NaLaS2 (sodium lanthanum disulfide) [I4_1/amd], started as Fdd2
functional: PBE+D3
remark: doubtful: it includes the strain energy of another functional's geometry
relative energy E_rel (reference: I41/amd structure): 0.04 meV per atom

AuBr (aurous bromide) [P6_3mc]
functional: r2SCAN+D3(BJ)
remark: doubtful: it includes the strain energy of another functional's geometry
relative energy E_rel (reference: I41/amd structure): 267.5 meV per atom